Compound & Symmetry & Theory & Energy of mixing from ZrSe5 and HfSe5 in the Cmcm structure [meV/atom] \\
\hline
ordered Hf0.5Zr0.5Se5 & Amm2 & DFT (LDA) & 0.056 \\